{"formula": "CdPbHg₆Se₈", "sg": "Pm", "xc": "DFT-r2SCAN", "alloy formation enthalpy from the Pmn21 parent compounds CdHg₃Se₄ and PbHg₃Se₄ [meV/atom]": 4.418}